DFT results

amorphous In-Ga-Zn oxide (In:Ga:Zn = 1:4:1), O atom (bonded to 2 In and 1 Ga; 3.67 Å from the defect) at interstitial H (charge -1; as a hydroxyl; nearest metals Ga at 2.5 Å, Ga at 2.7 Å, In at 2.7 Å, In at 2.7 Å and Zn at 2.8 Å) by r2SCAN meta-GGA (remark: such values missed their lab check; a learned potential made the glass; metals trap two of the electrons, and in HSE06 such forms are almost never as stable as charge +1; includes a lasting rearrangement of the glass) => quadrupole coupling C_Q of ¹⁷O 4.10 MHz, field-gradient asymmetry η 0.36
amorphous gallium-zinc oxide (2:1 Ga:Zn), O atom (bonded to 3 Ga; 3.05 Å from the defect) at an O vacancy holding one H (charge +1; as H on metal; the missing O was bonded to 3 Ga; nearest metals Ga at 1.8 Å, Ga at 1.9 Å, Ga at 2.8 Å, Ga at 3.5 Å and Ga at 3.7 Å) by LAK on r²SCAN geometries (remark: such values missed their lab check; a learned potential made the glass; includes a lasting rearrangement of the glass; the sign means little, as η is near 1) => quadrupole coupling C_Q of ¹⁷O 4.87 MHz
amorphous indium-gallium oxide (1:5 In:Ga), O atom (bonded to 3 Ga; 3.28 Å from the defect) at interstitial H (charge -1; as H on metal; nearest metals Ga at 1.5 Å, Ga at 2.7 Å, Ga at 2.8 Å, Ga at 2.9 Å and Ga at 3.1 Å) by HSE06 on r²SCAN geometries (remark: such values missed their lab check; a learned potential made the glass; usually not the lowest form at this charge; the sign means little, as η is near 1) => quadrupole coupling C_Q of ¹⁷O -5.29 MHz
amorphous indium-zinc oxide (5:1 In:Zn), O atom (bonded to 4 In at 2.13 to 2.28 Å), defect-free quenched configuration #3 by LAK on r²SCAN geometries (remark: such values missed their lab check; a learned potential made the glass) => quadrupole coupling C_Q of ¹⁷O 3.33 MHz